First-principles data

Within transition-state theory on r²SCAN+rVV10, an individual Au adatom at the Zn(0001) B-step with triangular microfacets (remark: this method missed its lab check on barriers; the adatom is metastable, as it's lower once it enters or rearranges the surface; only a scale, as the barrier is under 3 kT) is found to have a terrace diffusion hop rate per path at 25 °C of 3.6e+11 s⁻¹, a terrace diffusion hop rate per path at 100 °C of 4.6e+11 s⁻¹, a terrace diffusion hop rate per path at 250 °C of 6.2e+11 s⁻¹ and a terrace diffusion hop rate per path at 400 °C of 7.3e+11 s⁻¹.
Within transition-state theory on PBEsol with r²SCAN+rVV10's prefactor, an individual Rh adatom at the Al(111) B-step with triangular microfacets (remark: the same calculation in r2SCAN+rVV10 missed its lab check on barriers; the adatom is metastable, as it's lower once it enters or rearranges the surface; the prefactor is assumed, and may be tenfold off) is found to have a terrace diffusion hop rate per path at 25 °C of 1.6e+09 s⁻¹, a terrace diffusion hop rate per path at 100 °C of 7.3e+09 s⁻¹, a terrace diffusion hop rate per path at 250 °C of 4.1e+10 s⁻¹ and a terrace diffusion hop rate per path at 400 °C of 1.1e+11 s⁻¹.
a single Pd adatom at a B step (with a triangular microfacet) of Hf(0001) was studied in transition-state theory on RPBE with PBEsol's prefactor (remark: the same calculation in r2SCAN+rVV10 missed its lab check on barriers), where its terrace diffusion hop rate per path at 25 °C equals 2.4e+08 s⁻¹, its terrace diffusion hop rate per path at 100 °C equals 1.5e+09 s⁻¹, its terrace diffusion hop rate per path at 250 °C equals 1.2e+10 s⁻¹ and its terrace diffusion hop rate per path at 400 °C equals 3.9e+10 s⁻¹.
an individual Cu adatom at the Ni(111) B-step with triangular microfacets was studied in transition-state theory on r²SCAN+rVV10 with RPBE's prefactor (remark: this method missed its lab check on barriers; only a scale, as the barrier is under 3 kT), where its terrace diffusion hop rate per path at 25 °C equals 1.6e+11 s⁻¹, its terrace diffusion hop rate per path at 100 °C equals 2.6e+11 s⁻¹, its terrace diffusion hop rate per path at 250 °C equals 4.4e+11 s⁻¹ and its terrace diffusion hop rate per path at 400 °C equals 6e+11 s⁻¹.
an isolated Nb adatom at a close-packed step of the Nb(110) surface was studied in transition-state theory on PBEsol (remark: the same calculation in r2SCAN+rVV10 missed its lab check on barriers), where its terrace diffusion hop rate per path at 25 °C equals 8.1e+07 s⁻¹, its terrace diffusion hop rate per path at 100 °C equals 5.8e+08 s⁻¹, its terrace diffusion hop rate per path at 250 °C equals 5.5e+09 s⁻¹ and its terrace diffusion hop rate per path at 400 °C equals 1.9e+10 s⁻¹.
Within transition-state theory on r²SCAN+rVV10 with PBEsol's prefactor, a single Ir adatom at a B step (with a triangular microfacet) of Pd(111) (remark: this method missed its lab check on barriers; the adatom is metastable, as it's lower once it enters or rearranges the surface; the slab's magnetism may be an artefact; only a scale, as the barrier is under 3 kT) is found to have a terrace diffusion hop rate per path at 100 °C of 1.3e+11 s⁻¹, a terrace diffusion hop rate per path at 250 °C of 3e+11 s⁻¹ and a terrace diffusion hop rate per path at 400 °C of 4.6e+11 s⁻¹.
Within transition-state theory on r²SCAN+rVV10, an individual Ti adatom at the Cu(111) B-step with triangular microfacets (remark: this method missed its lab check on barriers; only a scale, as the barrier is under 3 kT) is found to have a terrace diffusion hop rate per path at 25 °C of 8.4e+11 s⁻¹, a terrace diffusion hop rate per path at 100 °C of 9.8e+11 s⁻¹, a terrace diffusion hop rate per path at 250 °C of 1.2e+12 s⁻¹ and a terrace diffusion hop rate per path at 400 °C of 1.3e+12 s⁻¹.
Within transition-state theory on PBEsol with r²SCAN+rVV10's prefactor, an individual Ta adatom at the Mg(0001) B-step with triangular microfacets (remark: the same calculation in r2SCAN+rVV10 missed its lab check on barriers) is found to have a terrace diffusion hop rate per path at 25 °C of 5.7e+09 s⁻¹, a terrace diffusion hop rate per path at 100 °C of 1.7e+10 s⁻¹ and a terrace diffusion hop rate per path at 250 °C of 5.9e+10 s⁻¹.